DFT results

| crystal | space group | theory | result |
|---|---|---|---|
| trigonal AgScTe2 | P-3m1 | r²SCAN+rVV10 | density ρ 6.48 g/cm³; energy of cohesion 4.00 eV/atom |
| monoclinic CaSn(AsO4)2 | C2/m | r²SCAN with independent particles and HSE06's gap, at long wavelengths | long-wavelength birefringence in the independent-particle approximation 0.058; index of refraction n(λ → ∞) at the independent-particle level 1.75 |